DFT results

When CdSeTeZn in R3m is calculated with GGA-PBEsol, the volume per atom is 28.1 Å3/atom.
We ran GGA-PBE on the (010) Al₆NbTa surface in C2/m (7.7 Å thin film) and found that its vacuum work function is 4.34 eV.
When the (111) surface of Ag in Fm-3m (9.6 Å film) is calculated with AM05, the calculated VBM–CBM gap is 0.00 eV. Measurements on bulk Ag (Fm-3m) find a band gap of 0 eV (a metal, no gap).
We ran GGA-PBEsol on the (11-20) Al₂Ni surface in P-3m1 (7.0 Å thin film) and found that its mean nearest-neighbour distance is 2.389 Å, its film thickness (nucleus to nucleus) is 5.638 Å and its smallest interatomic separation is 2.331 Å.
We ran GGA-PBEsol on the (010) CoGe₂Ni surface in Pmc2₁ (17.8 Å thin film) and found that its vacuum work function is 4.49 eV.
When a neutral missing Ta atom (V_{Ta}) in MoS₂Se₂Ta in P3m1 (24-site supercell) is calculated with LDA, the D(E) averaged from about 0.4 eV below to about 0.4 eV above EF is 0.246 states/eV per atom.
When S at the N position (S_{N}) (site 2 of 2) in β-trigermanium tetranitride in P6₃/m (1/16 substitution) is calculated with r²SCAN, the calculated widest band gap in the vicinity of the Fermi level is 1.723 eV and the calculated energy of the lowest unoccupied state relative to the highest occupied state is 0.000 eV.
When the (11-20) surface of LiCuClBr in P3m1 (11.6 Å film) is calculated with HSE, the conduction band minimum below the vacuum level is 2.59 eV.